First-principles data

Formula & Case & Method & Remark & Enthalpy change of the reaction at 298 K [eV] \\
\hline
the reaction NiCp(NO)(g) + SiH2Cl2(g) → NiSi(s) + 2/3 CpH(g) + 1/3 C2H2(g) + CO(g) + 1/6 H2(g) + 1/2 N2(g) + 2 HCl(g) & - & CCSD(T) with measured sublimation enthalpies and rev-vdW-DF2's formation energy of the solid & - & -0.68 \\
reaction Co(tmeda)Cl2(g) + 5/3 Al(N(CH3)2)3(g) → CoAl(s) + 2/3 AlCl3(g) + 5 CH3NCH2(g) + 3/2 C2H4(g) + 2 HCN(g) + 9/2 H2(g) + CH4(g) & tmeda: tetramethylethylenediamine & ωB97M-V with measured sublimation enthalpies and rev-vdW-DF2's formation energy of the solid & this method missed its lab check & 8.38 \\
the reaction Cu(hfac)2(g) + 8 HCHO(g) → Cu(s) + 3 C2H2(g) + 12 CO(g) + 12 HF(g) & hfac: hexafluoroacetylacetonate & ωB97M(2) with measured sublimation enthalpies & the same calculation in ωB97M-V missed its lab check & 1.41 \\
reaction Ni(CH2CHCH2)Cp(g) + 2 chd(g) → Ni(s) + 10/3 C6H6(g) + 3 H2(g) & chd: 1,3-cyclohexadiene & ωB97M-V with measured sublimation enthalpies & this method missed its lab check & -2.45 \\
the reaction Ni(CH2CHCH2)2(g) + 3 [Al(CH3)2Cl]2(g) → NiAl(s) + 2 Al(CH2CHCH2)(CH3)2(g) + 3 Al(CH3)Cl2(g) + 5 CH3(g) & - & CCSD(T) with measured sublimation enthalpies and rev-vdW-DF2's formation energy of the solid & - & 11.14 \\
reaction Rh(CH2CHCHCH2)Cp(g) + 1/2 CH3OH(g) → Rh(s) + CpH(g) + CH2CHCHCH2(g) + 1/2 HCHO(g) & - & ωB97M-V with measured sublimation enthalpies & this method missed its lab check & 0.01 \\
the reaction MoOF4(g) + 5/3 CH3CH(CH3)OH(g) → Mo(s) + 3/2 CH3C(CH3)O(g) + 1/2 CO2(g) + 1/6 H2O(g) + 4 HF(g) & - & ωB97M-V with measured sublimation enthalpies & this method missed its lab check & 1.03 \\
reaction Ir(C2H4)2Cp(g) + 11/8 O2(g) → Ir(s) + 3/4 CpH(g) + 2 C2H4(g) + 5/4 CO2(g) + 1/4 H2O(g) & - & CCSD(T) with measured sublimation enthalpies & - & -5.76 \\